Computed values

Task: estimate the MS-PBEl result for the Ba2SiO2S2 (010) surface (space group P21/m, monoclinic) (12.1 Å thick film).
Answer: EA 1.44 eV

Task: estimate the RS-DDH result for TaOCl2Br (space group C2/m, monoclinic).
Answer: calculated largest gap near E_F 4.548 eV and calculated E_gap (HOMO-LUMO) 4.548 eV

Q: What does r2SCAN give for the Mg4IrPtIn2 (11-20) surface (space group P-6m2, hexagonal) (9.2 Å thick film)?
A: The surface energy σ is 1.06 J/m^2.

Task: estimate the r2SCAN+SOC result for the Sr3RuC4 (010) surface (space group C2/m, monoclinic) (3.7 Å thick film).
Answer: EA 1.55 eV

Q: What does rev-vdW-DF2 give for a (101)-oriented slab of NiCuIn4 (~7 Å thick ({111} of the parent cubic lattice), outermost In replaced by Al)?
A: The density of states within about 0.2 eV of the Fermi energy is 0.332 states/eV per atom.

Q: What does r2SCAN+SOC give for the TiPt2Zn2 (100) surface (space group C2/m, monoclinic) (9.2 Å thick film)?
A: The electron work function is 4.28 eV.

Q: What does r2SCAN give for the NbRh3 (311) surface (space group Pm-3m, cubic) (4.6 Å thick film)?
A: The electron work function is 4.37 eV.

Q: What does r2SCAN give for the RhCuSe4 (100) surface (space group P2/m, monoclinic) (4.8 Å thick film)?
A: The surface energy σ is 0.51 J/m^2.